| compound | system | method | remark | overall free-energy barrier ΔG‡ (25 °C, largest climb from the reactants or any earlier minimum) [kJ/mol] |
|---|---|---|---|---|
| breaking of the Ti-O bond in a cluster model of TiO$_{2}$, Ti(OH)$_{2}$F-OTi(OH)$_{3}$, on reaction with HF$_{2}$⁻ in the aqueous phase | 3 additional explicit waters, etchant concentration 1 mol L⁻¹, via initial coordination of the entering ligand to the metal, not the lowest route located | LC-ωPBE-D3(BJ)/SMD//B3LYP-D4 | this method missed its lab check; the metal has fewer neighbors than in many solids, so may react far more easily than its film; the metal may hold too few waters; ωB97M-V's barriers on metals are below measured ones; forms with a further bridge, which can be much lower, were left out | 55.5 |